Simulation summary

* BrNbSe (F$\bar{4}$3m, #216), (0 0 1) surface, film thickness 15.5 Å: DFT-PBEsol work function 4.4 eV
* Al$_3$AsBiSb (P3m1, #156), (11$\bar{2}$0) surface, film thickness 6.4 Å: DFT-PBEsol (remark: doubtful) work function 4.9 eV
* PtZr, film with its surfaces parallel to the (001) planes, ~8 Å thick, outermost Pt replaced by Ni: DFT-PBE work function 3.8 eV
* Pd$_4$Se (P$\bar{4}$2$_1$c, #114), (0 0 1) surface, film thickness 11.3 Å: DFT-PBEsol work function 4.8 eV